| formula | symmetry | method | total magnetic moment per atom [μB/atom] |
|---|---|---|---|
| Cu12SnSi5O18 | P1, no. 1 | B3LYP | 0.0 |
| LaPd6ThSe4S4 | P2/m, no. 10 | DFT-r2SCAN | 0.0 |
| CsY3Ru8Ge4Si2As2 | P4/mmm, no. 123 | DFT-r2SCAN | 0.0 |
| calcium orthotellurate (Ca3TeO6) | P21/c, no. 14 | DFT-r2SCAN | 0.0 |
| CrMn4Si2 | Ibam, no. 72 | DFT-r2SCAN | 0.3 |
| Ba2PdGeSi2 | Fmmm | r2SCAN+rVV10 | 0.0 |
| Sc3Mo2Si3 | P63/mcm, no. 193 | DFT-r2SCAN | 0.0 |
| CuZn4S4Cl | P213 | r2SCAN+rVV10 | 0.0 |